DFT results

r2SCAN predicts that Rb3GdV2O8 in P-3m1 has an effective density of valence states at 300 K of 1.2e+21 per cm³, a distance to the next valence band of its spin of 0.00 eV and a distance to the valence top of the other spin of 0.00 eV.
r2SCAN predicts that rhombohedral La3Fe7B2 in R-3m has a field gradient Vzz (B) of -0.06 ×10²¹ V/m², a field gradient's asymmetry (B) of 0.00, a quadrupole coupling size (B) of 0.058 MHz and a highest NQR line (B) of 0.029 MHz.
r2SCAN+rVV10 shifted to the HSE06 gap gives rhombohedral Sr2AuP in R-3m a computed onset above band gap of 0.22 eV, an onset of direct absorption at 10 per μm of 1.77 eV, a direct absorption at 589 nm of 16 per μm and an efficiency of an ideal solar cell 0.5 μm thick by direct absorption of 23.7 %.
r2SCAN gives tetragonal TiPt5Al in P4/mmm a colour CIELAB (L*) of 83, a colour CIELAB (a*) of 0.00, a colour CIELAB (b*) of -3 and a colour CIELAB (C*) of 3.
r2SCAN gives orthorhombic BaCuSn2S4 in Cmcm a plasma frequency of 2.34 eV, a rms Fermi velocity of 4.29 ×10⁵ m/s, a resistivity times mean free path of 40.4 ×10⁻¹⁶ Ω m², a lowest plasma frequency of 1.82 eV, a highest plasma frequency of 3.03 eV and a resistivity times mean free path along best axis of 24.3 ×10⁻¹⁶ Ω m².
r2SCAN gives tetragonal YMnPd6 in P4/mmm a nearest neighbours (Mn–Pd) of 2.75 Å, a nearest neighbours (Pd–Pd) of 2.75 Å and a nearest neighbours (Y–Pd) of 2.84 Å.
r2SCAN gives triclinic Mn2RuIr6 in P-1 a mean Bader basin volume (Mn) of 9.3 Å³, a mean Bader basin volume (Ru) of 13.2 Å³ and a mean Bader basin volume (Ir) of 15.6 Å³.
r2SCAN predicts that LaRhPtIn in P-6m2 has a mean Bader charge (La) of 1.55 e, a mean Bader charge (Rh) of -0.84 e, a mean Bader charge (Pt) of -1.18 e and a mean Bader charge (In) of 0.46 e.
r2SCAN predicts that tetragonal YNb2Co2 in I4/mmm has a permittivity at 633 nm (ε1) of 9.7 and a permittivity at 633 nm (ε2) of 21.
r2SCAN predicts that cubic Ge(SeO3)2 in Pa-3 has a distance to the next valence band of 0.00 eV.
r2SCAN gives orthorhombic Ti6NbCo5 in Immm a volume of 13.9 Å³ per atom.
r2SCAN+rVV10 gives orthorhombic BaSrSb3 in Pnna a plasma frequency of 2.62 eV, a rms Fermi velocity of 5.54 ×10⁵ m/s, a resistivity times mean free path of 40.7 ×10⁻¹⁶ Ω m², a lowest plasma frequency of 1.59 eV, a highest plasma frequency of 3.02 eV and a resistivity times mean free path along best axis of 30.8 ×10⁻¹⁶ Ω m².
r2SCAN predicts that monoclinic zinc phosphate in P21/c has a nearest neighbours (P–O) of 1.53 Å and a nearest neighbours (Zn–O) of 1.99 Å.
HSE06 predicts that triclinic C14H10BrNS in P-1 has a computed band gap of 4.22 eV.
r2SCAN gives URh2B2C in I4/mmm a states at the Fermi level of 0.27 per eV per atom.
r2SCAN predicts that tetragonal Y2ScCu2 in P4/mbm has a volume of 22.2 Å³ per atom.